Calculated properties

crystal  case  method  bond length Si-O (the shortest at the defect) [Å]
tetragonal germania  v_Ge-Si_Ge pair, charge state -4, C1 symmetry, close to Cs  HSE06 at r2SCAN's lattice  1.654